DFT results

* monoclinic Fe<sub>7</sub>Pd<sub>3</sub> (C2/m, monoclinic), spins antiparallel between neighbouring (010) planes: HSEsol (remark: doubtful: it includes the strain energy of another functional's geometry) energy relative to the ferromagnetically initialized state 264.5 meV per Fe atom